Computed values

amorphous InGaZnO4 (cooled at 3 K/ps), Ga atom (bonded to 4 O; 2.63 Å from the defect) at an O vacancy holding one H (charge +1; as H on metal; the missing O was bonded to 2 Ga and 2 Zn; nearest metals Zn at 1.6 Å, Zn at 2.2 Å, Ga at 2.3 Å, Ga at 2.6 Å and Ga at 3.5 Å) by DFT (r2SCAN) (remark: such values missed their lab check; a learned potential made the glass) -> quadrupole coupling C_Q of ⁷¹Ga -20.8 MHz, field-gradient asymmetry η 0.22